DFT results

formula  symmetry  system  method  remark  surface energy per unit area [J m⁻²]  measured
SrAs₂O₆  P-31m  (2-1-12) facet  r2SCAN+rVV10  -  0.99  -
K₃NaCd₂Bi₂O  Immm  (013) facet  DFT (r2SCAN)  -  0.31  -
Ba₃SiSe₅  I4/mcm  (100) facet  DFT (r2SCAN)  -  0.37  -
Fr₂PtSb₂  Cmcm  (010) facet  DFT (r2SCAN)  -  0.15  -
Cs3PdPb4  Pmmn  (100) surface  DFT (r2SCAN)  -  0.24  -
antimony arsenide  Pbam  (100) facet  r2SCAN+rVV10  -  0.24  -
Fr₄RaSr₂CaBi₄  Pmn2₁  (011) facet  r2SCAN+rVV10  -  0.36  -
Cu6WO6F6  R-3  (11-23) surface  DFT (r2SCAN)  -  0.57  -
LiMgSc₃V₂N₆  R3m  (0001) facet  DFT (r2SCAN)  -  0.38  -
lithium superoxide  Cccm  (011) facet  DFT (r2SCAN)  perhaps lowered by a distortion  0.39  -
CsHgBi  Cmcm  (101) facet  DFT (r2SCAN)  perhaps lowered by a distortion  0.16  -
Nb₁₀V₁₄GaSn₇H₂  Cmmm  (010) facet  DFT-PBEsol  -  2.07  -
NbMoMnB₂  P4/mbm  (110) facet  DFT (r2SCAN)  -  3.18  -
lithia  Fddd  (102) facet  DFT (r2SCAN)  perhaps lowered by a distortion  0.21  -
MnIr₃  R-3m  (10-14) facet  DFT (r2SCAN)  -  2.25  -
Pd2TiIn  Fm-3m  (211) surface  DFT (r2SCAN)  -  1.59  -
Fr₄HgSb₂  R-3m  (0001) facet  r2SCAN+rVV10  -  0.15  -
Sc₂Zr₂Ta₇C₉  P-1  (12-2) facet  DFT (r2SCAN)  -  2.03  -
Nb₂V₅O₁₀  P-1  (103) facet  DFT (r2SCAN)  -  1.20  -
Bi₃Sb₅Te₃Se₉  P2₁/m  (001) facet  r2SCAN+rVV10  -  0.14  -
Ta2Fe4AlSi  P4/mmm  (101) surface  DFT (r2SCAN)  -  2.75  -
TiO2  Pn-3m  (221) surface  DFT (r2SCAN)  -  0.69  TiO2 (rutile, P42/mnm): mean surface energy = 2.2 J/m² (anhydrous surface)
KYO₂  R-3m  (10-17) facet  r2SCAN+rVV10  -  0.90  -
LaMoN₃  C2/c  (110) facet  DFT (r2SCAN)  -  0.84  -